Calculated properties

Within r²SCAN+rVV10 with HSE06 band edges, Y on Mo's site in 3R-MoS2 (R3m) (in the growth that favours it most, with chemical potentials relative to the elements of -5.95 eV for Y and -2.81 eV for Mo) (remark: not checked against measurements) is found to have a ΔE_f(q = -1) with the Fermi energy at the VBM of 4.21 eV, a ΔE_f(q = -2) with the Fermi energy at the VBM of 5.03 eV and a defect formation energy with E_F halfway between the VBM and CBM of 3.50 eV.
the Σ3 (112)[1-10] symmetric tilt grain boundary in rock-salt TaC was studied in r²SCAN, where its min. C-C interatomic distance, d_min equals 2.33 Å, its nearest-neighbour C–Ta spacing (minimum) equals 2.08 Å and its min. Ta-Ta interatomic distance, d_min equals 2.68 Å.
Within LDA, defect-pyrochlore SrSnO3 (stress-free) (remark: not checked against measurements; the defect-pyrochlore cell's phonons weren't tested) is found to have an energy above the perovskite phase of 1335.1 meV per formula unit.
Within HSE06-D3(BJ)//r²SCAN+rVV10 with a CCSD(T) cluster correction, the etch step (*O)3SiH + HF(g) + H2O(g) → (*O)3SiF + H2(g) + H2O(g) (HF replacing H, with H2O as the proton's relay) on α-cristobalite SiO2(101) with 4.9 Si-H per nm² (1.63 nm² cell) (remark: not checked against measurements) is found to have a coadsorption energy E_coads of both reactant molecules (negative = bound) of -0.67 eV, an E_rxn (non-interacting products minus non-interacting reactants) of -1.44 eV, a ΔE (separated reactants → adsorbed products) of -1.67 eV and a combined desorption energy of the two volatile products of 0.23 eV.
Within r²SCAN-D4/SMD//B3LYP-D4 with no outer waters and a literature proton hydration energy, the formation of [GeCl2(OH)3]⁻ from [GeCl(OH)4]⁻, Cl⁻ and H⁺ in aqueous solution with release of H2O (remark: not checked against measurements, and ωB97M-V/SMD's mean absolute error on binding constants is 8.1 log units) is found to have a decadic logarithm of K_eq at 25 °C of 7.7.
a layer of atomic H on the Al-terminated θ-CuAl2(001) surface (9.6 H atoms/nm²) was studied in RPBE on rescaled rev-vdW-DF2 geometries (remark: the same calculation in rev-vdW-DF2 missed its lab check on pure metals), where its mean adsorption energy per H atom (H taken from gaseous ½ H2, negative if exothermic) equals 0.03 eV.
*Nb(CH3)3Cl → *Nb(CH3)2Cl + *CH3 on the Si-terminated (10-12) facet of NbSi2 was studied in RPBE//rev-vdW-DF2 (remark: the path may rise further; the barrier may be too low, as DFT didn't follow the whole path; only an estimate, as no saddle converged), where its activation energy from the adsorbed reactant equals 0.04 eV.
Within ωB97M(2) with measured sublimation enthalpies and rev-vdW-DF2's formation energy of the solid, the reaction Ru(Me-amd)2(CO)2(g) + 3 [AlH(CH3)2]2(g) → RuAl6(s) + 2 CH3CHNCH3(g) + CH2NH(g) + HCN(g) + 2 CO(g) + 3 H2(g) + 12 CH3(g) (Me-amd: N,N'-dimethylacetamidinate) (remark: the same calculation in ωB97M-V missed its lab check) is found to have a ΔH_r at 298 K of 24.70 eV.
Within B2GP-PLYP-D3(BJ)//ωB97X-D3(BJ), the gas-phase ion-pair formation e⁻ + InMe2Et → InMe2⁺ + C2H5⁻ + e⁻ (remark: not checked against measurements) is found to have a thermochemical threshold E_th(0 K) of 8.54 eV.
Within r²SCAN, an O atom (bonded to 3 In and 1 Zn; 2.98 Å from the defect) at interstitial H (charge -1; as H on metal; nearest metals In at 1.8 Å, Zn at 2.0 Å, In at 2.8 Å, In at 2.9 Å and Ga at 2.9 Å) in amorphous In-Ga-Zn oxide (In:Ga:Zn = 2:1:1) (remark: not checked against measurements; a learned potential made the glass; usually not the lowest form at this charge; without the cell's charged background, about 0.2 eV higher per unit of positive charge; with the core hole its sign may differ) is found to have an initial-state contribution to the O 1s binding energy shift from the average over O atoms in the defect-free film of 0.43 eV and an initial-state ΔBE(O 1s) vs. the same atom without the defect of -0.08 eV.
Within PBEsol, the band of the Si-H stretch of SiH bonded to Ge (one mode per cell) at the reacting site after the step SiH2Cl* → SiH* + HCl(g) (at two bonded surface atoms (Ge-SiH2Cl and Ge-H)) on otherwise H-covered Si(110) (1.3 nm² cell) (remark: the product may have lower forms) is found to have a vibrational frequency in the harmonic approximation of 1933 cm^-1.
the gas-phase protolysis WF6 + CH3OH → W(CH3O)F5 + HF was studied in transition-state theory with Eckart tunneling on ωB97M-V//ωB97X-D3(BJ) (remark: this method missed its lab check on rates), where its log10 k_HPL at 100 °C (k in cm³/molecule/s) equals -21.7, its log10 k_HPL at 200 °C (k in cm³/molecule/s) equals -20.0, its log10 k_HPL at 300 °C (k in cm³/molecule/s) equals -18.9 and its log10 k_HPL at 400 °C (k in cm³/molecule/s) equals -18.1.